ScPuO5 (space group C2/c) by r²SCAN → conduction-band density-of-states effective mass 3.7 m0, effective conduction band density of states (300 K) 1.7e+20 cm⁻³, energy offset of the next same-spin conduction band 0.03 eV, effective mass of a hole (m*h) 2.6 m0, hole DOS mass mdh 7.1 m0, NV (300 K) 4.8e+20 cm⁻³
C7H7BBr2O4 (space group P-1) by r²SCAN+rVV10 → conduction-band density-of-states effective mass 6.2 m0, effective conduction band density of states (300 K) 3.9e+20 cm⁻³, energy separation to the next conduction band 0.25 eV, effective mass of a hole (m*h) 3.3 m0, hole DOS mass mdh 3.7 m0, NV (300 K) 1.8e+20 cm⁻³